Simulation summary

According to PBEsol, SrMgZn2Ge2 (P-3m1) has a min. optical phonon freq. at Γ (imag. as negative) of 39.65 cm^-1.
At the HSE06 level, rocksalt ScSe (Fm$\bar{3}$m) (-0.75% biaxial strain in the (110) plane) shows a min. optical phonon freq. at Γ (imag. as negative) of 247.4 cm^-1.
At the r²SCAN level, Ba2TlSbO6 (I4/m) shows a min. optical phonon freq. at Γ (imag. as negative) of 34.23 cm^-1.
At the GFN1-xTB (tight binding) level, Sn4Ge7Si (P3m1) shows a min. optical phonon freq. at Γ (imag. as negative) of 17.56 cm^-1.